a-SiO2 (4.1 OH/nm²), reaction O-H* + MoO2Cl2 → O-MoO2Cl* + HCl at a full inhibitor layer of (diethylamino)trimethylsilane (bound by SiMe3(NEt2) + H* → SiC3H9* + C4H11N; 2.8 per nm²), less one molecule per cell,, supercell area of 1.45 nm² by optB88-vdW//r2SCAN+rVV10 (remark: not checked against measurements; one patch of a glass that a learned potential made; the slab has a lower form) => saddle-point energy relative to the isolated reactants 0.14 eV, ΔE‡ (from the adsorbed state) 0.76 eV, reaction energy to the adsorbed products, relative to the separated reactants -0.41 eV, overall energy change of reaction from isolated reactants to isolated products 0.04 eV
amorphous InGaZnO4 generated with a cooling rate of 270 K/ps, O atom (bonded to 1 In, 2 Ga and 1 Zn; 3.58 Å from the defect) at an O vacancy (charge 0; the missing O was bonded to 1 In, 2 Ga and 1 Zn; nearest metals Ga at 1.5 Å, Zn at 1.7 Å, Ga at 2.4 Å, In at 2.5 Å and In at 3.5 Å) by LAK on r2SCAN geometries (remark: such values missed their lab check; a learned potential made the glass) => ¹⁷O C_Q -2.12 MHz
gaseous Sb(NMe2)3⁺, doublet, cation of: tris(dimethylamido)antimony by ωB97X-D3(BJ) => Hirshfeld partial charge on antimony 0.59 e, minimum Hirshfeld fragment charge q(NMe₂) of one dimethylamido ligand 0.00 e, highest Hirshfeld charge on an NMe2 ligand 0.40 e, spin population (Hirshfeld) of the antimony atom 0.02, minimum Hirshfeld-partitioned net spin population of an N(CH₃)₂ ligand 0.00, highest Hirshfeld fragment spin population among the dimethylamido ligands 0.95
hydroxylated anatase TiO2(001) (4.7 nm⁻² terminal OH) with 0.8 nm⁻² adsorbed HCl, cell area 1.28 nm² by r2SCAN+rVV10 (remark: a rebuilt layer, which a real surface needn't reach) => broken backbonds per supercell 1
the second intermediate in the aqueous cleavage of the Si-N bond of Si(NHSiH3)2(NH2)-NHSiH3 (a cluster model of silicon nitride) by F⁻, 3 further explicit waters, etchant at 1 mol/L, associative path; at this point: adduct by B3LYP-D4/C-PCM => length of the Si–N bond to the leaving group 2.016 Å, interatomic distance between Si and F in the new bond 1.748 Å, entering group–reaction centre–leaving group bond angle 179 degrees
pristine tungsten (110) substrate, surface W atom (bonded to H and 10 W, and to N and C of the adsorbate; 0.1 Å above the adsorbate-free surface's top heavy atom) beside reacted Mo(NMe2)4 (split into C8H22MoN4 (on W) and 2 × H (on W)), surface concentration Γ = 0.88 nm⁻² by r2SCAN on r2SCAN+rVV10 geometries (remark: other products may be lower) => Bader charge on W in the ground state 0.55 e, Bader charge on W in the core-hole state, including the charge of the hole -0.05 e
conversion of surface-bound BH3 to surface-bound BH2 and one H adatom on Ru(0001) with acac preadsorbed at an areal density of 2.5 nm⁻², 1.59 nm² cell, acac: acetylacetonate by RPBE//rev-vdW-DF2 (remark: not checked against measurements) => ΔE_rxn (species adsorbed separately) -0.09 eV
CH3NCC(CH2)O adsorbed at the Ni-terminated (100) face of δ-Ni2Si, with axes b < a < c by rev-vdW-DF2 (remark: this method missed its lab check) => formation energy relative to CH4(g), H2O(g), NH3(g) and H2(g) 4.69 eV
gas-phase reaction AlH2Cl → AlH + HCl by PBE0-D3(BJ) (remark: not checked against measurements) => ΔrH(298 K) 277.1 kJ/mol, entropy change of the reaction at 298 K and 1 bar 121 J/(mol K)
loss of one O atom from adsorbed CH3C(O)CC(CH3)O to the Mo(110) surface, leaving CH3CCC(CH3)O* and O* by harmonic transition-state theory on r2SCAN+rVV10//rev-vdW-DF2 (remark: the same calculation in rev-vdW-DF2 missed its lab check on barriers) => log10 of the forward rate constant in s⁻¹ at 200 °C 10.7, log10 of the forward rate constant in s⁻¹ at 300 °C 11.1, log10 of the forward rate constant in s⁻¹ at 400 °C 11.3, log10 of the backward rate constant in site⁻¹ s⁻¹ at 300 °C and unit coverages -5.8
the gas-phase dissociative ionization e⁻ + ZnFBr → ZnBr⁺ + F + 2 e⁻ by ωB97M-V//ωB97X-D3(BJ) (remark: not checked against measurements) => thermodynamic threshold (T = 0 K) 13.77 eV
Cl-covered Si(001)-2×1, reaction H(g) + Cl* → HCl(g) (abstraction by a radical) at a surface Ge atom next to Ge, 2.36 nm² cell by HSE06-D3(BJ)//r2SCAN+rVV10 with a ωB97M-V cluster correction (remark: r2SCAN+rVV10 missed its lab check on barriers) => transition-state energy relative to the adsorbed state 0.25 eV, energy of the transition state above the separated reactants 0.26 eV, Eb,rev referenced to the adsorbed products 1.44 eV, overall energy barrier including desorption (largest rise from any state to a later one) 0.28 eV
CZr [Fm-3m], cleavage fracture on (111) planes, cleavage between adjacent Zr and C planes spaced 1.36 Å apart by DFT-r2SCAN => number of broken bonds per unit area 31.2 per nm², longitudinal elastic constant normal to the plane 448 GPa
4H-CSi [P63mc], Fe on the Si site, 4H polytype, charge 0, spin 2, on the hexagonal site of Si, about Cs symmetry, nucleus: Si with 4 C at 1.86 to 1.89 Å, 3.09 Å from the atom with the most spin, the lower in isotropic coupling's size of 2 such by DD-PBE0 on HSE06 geometries (remark: the isotropic part lacks core polarization) => A_iso(²⁹Si) -3.83 MHz, ²⁹Si dipolar hyperfine coupling T (A∥ = a_iso + 2T) -0.93 MHz
gas-phase dissociative ionization e⁻ + HfMeCl → HfMe + Cl⁺ + 2 e⁻ by ωB97M-V//ωB97X-D3(BJ) (remark: not checked against measurements) => thermodynamic threshold (T = 0 K) 18.16 eV
the reaction Ni(CH3CH(CH3)NCHCHNC(CH3)CH3)(iPr-dad)* → Ni(iPr-dad)* + CH3CH(CH3)NCHCHNC(CH3)CH3* on Ni/Si-terminated NiSi(111), iPr-dad: 1,4-diisopropyl-1,4-diazabutadiene by optB88-vdW//rev-vdW-DF2 (remark: this method puts whole depositions too far uphill; the surface itself rearranges) => ΔE_rxn (species adsorbed separately) -1.28 eV
aqueous cleavage of the Zn-O bond of Zn(OH)(H2O)2-OSn(OH)3 (a cluster model of an oxide of In, Ga, Zn or Sn, such as IGZO or ITO) by F⁻, 3 additional explicit water molecules, 1 M etchant, pathway in which the metal first binds the incoming group by ωB97M-V/SMD//B3LYP-D4 (remark: this method missed its lab check; includes the metal's uptake of water; the metal may hold too few waters; forms with a further bridge, which can be much lower, were left out) => Gibbs free energy of the reactant complex relative to the separated reactants at 25 °C -64.4 kJ/mol, ΔG_TS1 relative to the sum of the isolated reactants (Zn–F bond making, T = 25 °C) -42.6 kJ/mol, ΔG of the intermediate vs. separated reactants (bond intact, new ligand other than H2O on the metal, 25 °C) -97.7 kJ/mol, Gibbs free energy change ΔG on going from the separated reactants to the second TS (Zn–O scission) at 25 °C -59.2 kJ/mol, Gibbs energy ΔG of the post-reactive complex relative to the reactants at infinite separation (25 °C) -76.2 kJ/mol
Ir(211) [Fm-3m] by r2SCAN+rVV10//rev-vdW-DF2 (remark: not checked against measurements) => work function φ 5.37 eV; vs measured: Ir (phase not stated): work function 5.4 eV (zero-temperature intercept of linear fit in T)
the reaction SiHF* → SiF* + H* on Si-terminated TaSi2(10-12) by rev-vdW-DF2 => dTS(Si-H), breaking bond 2.00 Å, magnitude of the TS imaginary frequency with the slab atoms held fixed 326 cm-1, transition-state net Bader charge of the adsorbate -0.50 e, ZPE correction to the forward barrier -0.06 eV
RhCl(PF3) adsorbed on Si-terminated MnP-type RhSi(011) (axes b < a < c) by optB88-vdW//rev-vdW-DF2 (remark: the same calculation in rev-vdW-DF2 missed its lab check) => ΔE_form, energy zero set by solid Rh and HCl, HF, PH3 and H2 gases -4.02 eV
Ta(NH2)(HF)F(ads) → Ta(NH2)F(ads) + HF(ads) on ε-TaN(10-11) (N termination) by harmonic transition-state theory on r2SCAN+rVV10//rev-vdW-DF2 (remark: the same calculation in rev-vdW-DF2 missed its lab check on barriers; freeing the products takes more than this barrier; a reactant or product has no intact minimum) => log10 of the forward rate constant in s⁻¹ at 200 °C 11.4, log10 of the forward rate constant in s⁻¹ at 300 °C 11.7, log10 of the forward rate constant in s⁻¹ at 400 °C 11.9
amorphous Ga2O3, Ga atom (bonded to 5 O; 3.24 Å from the defect) at interstitial H (charge -1; as a hydroxyl; nearest metals Ga at 2.4 Å, Ga at 2.4 Å, Ga at 2.5 Å, Ga at 2.8 Å and Ga at 3.2 Å) by HSE06 on r2SCAN geometries (remark: such values missed their lab check; a learned potential made the glass; metals trap two of the electrons, and in HSE06 such forms are almost never as stable as charge +1; includes a lasting rearrangement of the glass) => C_Q (e²qQ/h) of ⁷¹Ga 19.3 MHz
transition state of the gas-phase reaction Si(CH3)3(NHSi(CH3)3) + cyclo[OSiH2OSiH2OSiH2OSiH2] → Si(CH3)3(NHSiH2OSiH2OSiH2OSiH2OSi(CH3)3), singlet path; second reactant: a molecular model of a siloxane ring of four Si; surface modeled: silica by ωB97X-D3(BJ) => length of the forming Si–N bond 1.80 Å, Mayer bond order of the forming Si-N bond 0.88
free-standing (110) slab of tetragonal (P42/nmc) HfO2 with 6 cation layers, indexing cell 3.6 Å × 3.6 Å × 5.2 Å, H2O uptake of 4 per 26 Å² per side by one-shot HSE06 on r2SCAN+rVV10 orbitals and geometries (remark: this method missed its lab check; some molecules are loosely bound and turn easily; sensitive to the arrangement of H; the k-mesh can miss a band edge) => ionization energy from the bulk VBM averaged over both surfaces 7.33 eV